crystal & case & method & remark & result \\
\hline
Ni(CH2CHCH)Cp adsorbed on Ni/Si-terminated NiSi(111) & - & r²SCAN+rVV10//rev-vdW-DF2 & the same calculation in rev-vdW-DF2 missed its lab check & formation energy (against Ni(s), CH4(g) and H2(g)) 7.68 eV \\
MoI$_{2}$* on Si-terminated t-MoSi$_{2}$(112) & - & r²SCAN+rVV10//rev-vdW-DF2 & the same calculation in rev-vdW-DF2 missed its lab check & formation energy (against Mo(s), HI(g) and H2(g)) -3.73 eV \\
Mo vacancy near the interface of h-BN on monolayer MoS2 & 3.1 Å into the monolayer MoS2 from interface 2, at a site bonded to 6 S, Fermi level at the VBM of monolayer MoS2, against bcc Mo & r²SCAN+rVV10 & one site in one model; not converged with the cell's size; not checked against measurements & formation energy (charge -2) 9.73 eV \\
C$_{2}$H$_{5}$/Ni(111) adsorption system & - & RPBE//rev-vdW-DF2 & the same calculation in rev-vdW-DF2 missed its lab check & formation energy (against CH4(g) and H2(g)) 1.97 eV \\
Cl on O's site in amorphous In-Ga oxide (In:Ga = 2:1) & at an O site originally bonded to Ga at 1.85 Å, Ga at 1.87 Å, In at 2.30 Å, Fermi level at the conduction band minimum, against ½Cl2 and ½O2 & DFT-HSE06 & a learned potential made the glass; not checked against measurements; one site in one model; may include the glass's own relaxation & formation energy (charge +1) 1.41 eV \\
interstitial O$_{2}$ in amorphous In-Ga-O (In:Ga = 1:1) & averaged over sites adjacent to voids, E$_{F}$ at the CBM, relative to O$_{2}$ gas & DFT-r2SCAN & a learned potential made the glass; not checked against measurements, and a related check on crystals missed; without dispersion & formation energy (charge 0) 0.80 eV; formation energy (charge -1) 0.34 eV; formation energy (charge -2) 0.00 eV \\
CH$_{3}$CHCHC/Rh(211) adsorption system & - & optB88-vdW//rev-vdW-DF2 & the same calculation in rev-vdW-DF2 missed its lab check & formation energy (against CH4(g) and H2(g)) 2.64 eV \\
N-for-O substitution in amorphous In-Zn oxide with 2 In to every 1 Zn & O site initially coordinated by four In (2.10, 2.18, 2.26, 2.26 Å), Fermi level at the CBM, chemical potentials from ½N$_{2}$ and ½O$_{2}$ & DD-PBE0 & a learned potential made the glass; not checked against measurements, and a related check on crystals missed; a single hole may be bound too weakly; one site in one model & formation energy (charge 0) 4.91 eV \\
amorphous indium gallium zinc oxide (In:Ga:Zn = 5:1:6 in atomic ratio) with interstitial oxygen & at a site where it rests at charge 0 as a peroxide ion, with O bonded to Zn at 2.05 Å, Zn at 2.16 Å, In at 2.22 Å, and O bonded to Zn at 1.94 Å, Zn at 2.24 Å, In at 2.32 Å, Zn at 2.46 Å, Fermi level at the conduction band minimum, against ½O2 & HISS & a learned potential made the glass; not checked against measurements, and a related check on crystals missed; a single hole may be bound too weakly; one site in one model & formation energy (charge -1) 0.24 eV \\
RuO(PhEt) adsorbed on Ru(10-11) & PhEt: ethylbenzene & RPBE//rev-vdW-DF2 & the same calculation in rev-vdW-DF2 missed its lab check & formation energy (against Ru(s), CH4(g), H2O(g) and H2(g)) 8.92 eV \\
amorphous indium gallium zinc oxide (In:Ga:Zn = 2:1:1 in atomic ratio) with interstitial fluorine & at a site where it rests at charge -1 as a fluoride ion, with F bonded to In at 2.15 Å, Zn at 2.19 Å, Ga at 2.28 Å, In at 2.61 Å, Fermi level at the conduction band minimum, against ½F2 & HISS & a learned potential made the glass; not checked against measurements; one site in one model & formation energy (charge -1) -3.77 eV \\
SiF$_{2}$N(CH$_{3}$)$_{2}$ on the Si-terminated PtSi(011) surface (axes b < a < c) & - & rev-vdW-DF2 & this method missed its lab check & formation energy (against CH4(g), NH3(g), SiH4(g), HF(g) and H2(g)) -2.76 eV \\